First-principles data

rhombohedral Li4Pd2As (R-3m) by r2SCAN => D_calc 5.46 g/cm^3, energy relative to competing phases 172 meV/atom, E_coh per atom 2.93 eV atom⁻¹, density of states at the Fermi energy 0.33 per eV per atom
NaCe2N3 (Immm) by r2SCAN => D_calc 6.13 g/cm^3, energy relative to competing phases -73 meV/atom, E_coh per atom 5.21 eV atom⁻¹
orthorhombic Li5I2Br3 (Cmc2_1) by r²SCAN+D4 => D_calc 3.17 g/cm^3, energy relative to competing phases 7 meV/atom
ferruccite (NaBF4) (Cmcm) by r2SCAN => D_calc 2.62 g/cm^3, energy relative to competing phases -196 meV/atom, E_coh per atom 4.98 eV atom⁻¹; vs measured: density = 2.47 g/cm³ (293.15 K)
HfZrSn (I4/mmm) by r2SCAN => D_calc 9.53 g/cm^3, E_coh per atom 5.55 eV atom⁻¹
β-TeO3 by r2SCAN => D_calc 6.32 g/cm^3, energy relative to competing phases -52 meV/atom, E_coh per atom 3.63 eV atom⁻¹; vs measured: density = 5.07 g/cm³
trigonal Bi2InSe4I (P3m1) by r²SCAN+rVV10 => D_calc 6.78 g/cm^3, E_coh per atom 3.02 eV atom⁻¹
tetragonal Zr5NiAl2 (I4/mcm) by r²SCAN+rVV10 => D_calc 5.98 g/cm^3, energy relative to competing phases 78 meV/atom, E_coh per atom 5.63 eV atom⁻¹, density of states at the Fermi energy 0.88 per eV per atom